hexagonal La2O2S [P-3m1], start: r²SCAN by G₀W₀@r²SCAN → smallest direct energy gap from single-shot GW with r²SCAN orbitals and eigenvalues 5.39 eV, r2SCAN-based G0W0 direct–fundamental gap difference 0.70 eV